Simulation summary

Task: estimate the r²SCAN result for the (11-2) surface of GdYGa18B4N24 (space group P1).
Answer: surface energy per unit area 1.3 J m⁻²

Task: estimate the r²SCAN result for the (01-15) surface of Y2Os3Ir (space group R-3m).
Answer: surface energy per unit area 2.2 J m⁻²